DFT results

Task: estimate the r2SCAN result for SrTa2O6 (C2/m).
Answer: lattice constant a 10.01 Å, lattice constant b 3.870 Å, lattice constant c 7.571 Å, density 6.811 g/cm³, mean distance to the nearest neighbour 1.951 Å and β of the conventional cell 114.9 °

Q: What does r2SCAN+D3(BJ) give for bromine on the tellurium site (BrTe) (site 3 of 3) in ordered PtSe1.4Te0.6 (#1) (1 in 6)?
A: The lattice constant a is 3.822 Å, the lattice constant b is 6.447 Å, the lattice constant c is 14.22 Å, the mean distance from the doped site to its 3 nearest neighbours is 2.660 Å and the change in volume per atom is -0.113 %.

Q: What does r2SCAN give for In substituting for Sn in La3Y2Sn3 (P63/mcm) (1 in 12)?
A: The lattice constant a is 9.311 Å, the lattice constant c is 6.844 Å, the mean distance from the doped site to its 11 nearest neighbours is 3.483 Å and the change in volume per atom is 0.188 %.

Q: What does r2SCAN give for ordered Sn0.6Si0.4 (#44)?
A: The lattice constant a is 4.296 Å, the lattice constant b is 4.323 Å, the lattice constant c is 30.80 Å, the density is 4.788 g/cm³, the mean distance to the nearest neighbour is 2.603 Å and the mean distance from Sn to its 4 nearest neighbours is 2.698 Å.

Q: What does r2SCAN give for Li2SrSe2 (#164)?
A: The lattice constant a is 4.328 Å and the lattice constant c is 7.134 Å.

Q: What does r2SCAN+D3(BJ) give for MgCd3Sn2O6 (#6) (remark: doubtful)?
A: The lattice constant a is 6.576 Å.

Task: estimate the r2SCAN result for sulfur on the selenium site (SSe) (site 2 of 2) in La8GeSe7 (#139) (1 in 14).
Answer: lattice constant a 8.656 Å, lattice constant c 12.26 Å, mean distance from the doped site to its 6 nearest neighbours 2.988 Å and change in volume per atom -0.604 %

Q: What does HSE06 give for strontium lanthanum gallate (SrLaGaO4) (#107)?
A: The lattice constant a is 3.845 Å, the lattice constant c is 12.53 Å, the density is 6.457 g/cm³, the mean distance to the nearest neighbour is 2.109 Å and the shortest distance between two atoms is 1.929 Å.
As measured, SrLaGaO4 (K2NiF4 type, I4/mmm) has a density of 6.388 g/cm³.

Q: What does r2SCAN give for TaNbIn (#107)?
A: The lattice constant a is 3.495 Å and the lattice constant c is 9.445 Å.

Task: estimate the r2SCAN result for platinum on the cobalt site (PtCo) in Zr2Co3Al (#194) (5.56% Pt).
Answer: lattice constant a 5.088 Å, lattice constant c 7.665 Å, mean distance from the doped site to its 12 nearest neighbours 2.747 Å and change in volume per atom 1.213 %

Q: What does r2SCAN give for C substituting for N (site 1 of 8) in InGa5Al2N8 (Cm) (1 in 16)?
A: The lattice constant a is 21.70 Å, the lattice constant b is 3.201 Å, the lattice constant c is 5.573 Å, the mean distance from the doped site to its 4 nearest neighbours is 2.003 Å and the change in volume per atom is 0.679 %.

Task: estimate the r2SCAN result for gallium on the boron site (GaB) (site 2 of 3) in AlB5N6 (#5) (1 in 20).
Answer: lattice constant a 8.447 Å, lattice constant b 3.796 Å, lattice constant c 5.336 Å, mean distance from the doped site to its 4 nearest neighbours 1.853 Å and change in volume per atom 3.014 %

Task: estimate the r2SCAN result for W substituting for Zr in ZrNi2Si2 (P4/nmm) (1 in 8).
Answer: lattice constant a 3.725 Å, lattice constant c 9.611 Å, mean distance from the doped site to its 16 nearest neighbours 2.926 Å and change in volume per atom -1.222 %

Task: estimate the r2SCAN result for gallium monoxide (GaO) (#71).
Answer: lattice constant a 3.289 Å, lattice constant b 3.954 Å and lattice constant c 8.229 Å

Task: estimate the r2SCAN result for PtAgF6 (#148).
Answer: lattice constant a 5.092 Å and lattice constant c 14.65 Å

Q: What does r2SCAN give for Co substituting for Pd (next to 7 In, 6 Pd and 1 Zn) in Pd6ZnIn5 (C2/m) (1 in 12)?
A: The lattice constant a is 7.914 Å, the lattice constant b is 13.66 Å, the lattice constant c is 4.544 Å, the mean distance from the doped site to its 14 nearest neighbours is 2.971 Å and the change in volume per atom is -0.699 %.